Computed values

According to DFT-HSE06, Bi at the Al position in corundum (Al2O3) (spin-polarized, total moment 1 μB at charge state +1 and 0 μB at charge state 0) (remark: such energies were too low in their lab check) has a classical (Franck-Condon) emission energy for radiative electron capture at charge +1 of 4.10 eV, a vertical excitation energy from the defect level to the CBM, initial charge state 0 of 6.47 eV, a vertical photoluminescence energy for hole capture at charge 0 of 1.65 eV and a vertical hole photoionization energy of the defect in charge state +1 of 4.02 eV. According to DFT-HSE06, N on O's site next to Ta on Hf's site in monoclinic HfO2 (P21/c) (on the O site with 4 Hf neighbours at a mean 2.20 Å, net spin 0 μB at charge 0 and 1 μB at charge -1) (remark: the host also self-traps holes; such energies were too low in their lab check) has a vertical photoluminescence energy for hole capture at charge -1 of 4.20 eV. According to DFT-HSE06, substitutional Co on the Si site (Co_Si) in 3C-SiC (F-43m, no. 216) (total magnetic moment 0 μB for q = +1 and 1 μB for q = 0) (remark: a lower electronic state was found; such energies were too low in their lab check) has a classical (Franck-Condon) emission energy for radiative electron capture at charge +1 of 0.85 eV, a vertical excitation energy from the defect level to the CBM, initial charge state 0 of 1.68 eV, a vertical photoluminescence energy for hole capture at charge 0 of 0.55 eV and a vertical hole photoionization energy of the defect in charge state +1 of 1.38 eV. According to DFT-r2SCAN, Fe on Ti's site in anatase TiO2 (I41/amd) (net spin 3 μB at charge +1 and 4 μB at charge 0) (remark: the same atoms are lower as another defect; such energies were too low in their lab check) has a classical (Franck-Condon) emission energy for radiative electron capture at charge +1 of 0.68 eV and a vertical excitation energy from the defect level to the CBM, initial charge state 0 of 2.44 eV.